Computed values

According to r²SCAN, Mg3In2 (space group R-3m) has a B$_{0}$ of 45 GPa. According to r²SCAN, Y2MgRh2 (space group C2/c) has a ħω_p of 2.84 eV, an RMS Fermi velocity of 3.60 ×10⁵ m/s, a ρ·λ of 23.3 ×10⁻¹⁶ Ω m², a min. plasma freq. of 2.69 eV, a maximum plasma energy ħω_p of 3.01 eV and a ρλ along the most favorable axis of 20.6 ×10⁻¹⁶ Ω m². At the r²SCAN level, Ag$_{3}$Ca$_{2}$F$_{8}$ (space group C2/m, monoclinic) shows a partial DOS of Ag 4d states at E$_{F}$ per eV and Ag atom of 1.46, a partial DOS of Ca 3d states at E$_{F}$ per eV and Ca atom of 0.020 and a partial DOS of F 2p states at E$_{F}$ per eV and F atom of 0.28. At the r²SCAN level, Pd13Ge2 (space group P-1) shows a principal EFG component V$_{zz}$ at the Ge site of -4.42 ×10²¹ V/m², an EFG asymmetry parameter η at the Ge site of 0.79, an absolute value of the nuclear quadrupole coupling constant of germanium of 20.9 MHz and a highest-frequency Ge NQR line of 3.31 MHz. According to r2SCAN+rVV10, AlCu$_{2}$Te$_{4}$Tl (space group I-42m, tetragonal) has a N(E$_{F}$) with SOC of 0.03 per eV per atom. According to r2SCAN+rVV10, Au$_{3}$Bi$_{3}$Sn$_{2}$ (space group Cmcm, orthorhombic) has a Bi 6s electron count per atom (filled states) of 1.9, a Bi 6s-band center vs. E$_{F}$ (occupied states) of -10.88 eV, a Bi 6p electron count per atom (filled states) of 3.1 and a Bi 6p-band center vs. E$_{F}$ (occupied states) of -3.18 eV. At the r²SCAN level, V4GaAl4 (space group I4/mmm) shows a real part ε$_{1}$ of the complex permittivity for 633 nm light of 16 and an ε″(633 nm) of 24. At the r2SCAN+rVV10 level, C$_{14}$H$_{13}$AgBF$_{4}$N$_{5}$ (space group P-1, triclinic) shows a N 2p electron count per atom (filled states) of 3.4, a centroid of the occupied N 2p PDOS (E$_{VBM}$ = 0) of -4.23 eV, a H 1s electron count per atom (filled states) of 0.7, a centroid of the occupied H 1s PDOS (E$_{VBM}$ = 0) of -6.08 eV, a F 2p electron count per atom (filled states) of 5.6 and a centroid of the occupied F 2p PDOS (E$_{VBM}$ = 0) of -4.24 eV.